Q: What does optB88-vdW//rev-vdW-DF2 give for the reaction HCl* → Cl* + H* on Si-terminated C54-TiSi2(111) precovered with 7.3 Cl per nm² (1.36 nm² cell) (remark: the same calculation in rev-vdW-DF2 missed its lab check on clean surfaces' barriers; the surface itself rearranges; the layer rearranges into a lower form than its reference; the layer has a lower arrangement that the search missed; counts from the reactant's rearranged layer; the top may be too high, as its layer is in a higher form than the reactant's; may include a further rebuilding of the surface)?
A: The activation barrier from the adsorbed reactant is 0.31 eV.